First-principles data

Calculations on an O atom (bonded to 3 In and 1 Zn; 2.35 Å from the defect) at interstitial H (charge +1; as a hydroxyl; nearest metals In at 2.4 Å, In at 2.6 Å, In at 2.7 Å, Zn at 2.7 Å and In at 3.1 Å) in amorphous In-Ga-Zn oxide (In:Ga:Zn = 4:1:1) with HSE06 on r2SCAN geometries (remark: such values missed their lab check; a learned potential made the glass) yield an electric quadrupole coupling constant C_Q of the O-17 nucleus of 2.63 MHz. With PBE0-D3(BJ) on r2SCAN+rVV10 geometries, we obtain for one Ar atom in Si32C16O48H32 model of organosilicate glass (SiCOH) in which one bridge in four is CH2 (energetically preferred site in one glass model, centered 2.75 Å from the nearest atom of the unperturbed network, closest approach Ar–H at 2.84 Å) (remark: not checked against measurements; the glass is a bond-switching model) a solution energy (relative to the free gas, negative if bound) of -0.25 eV.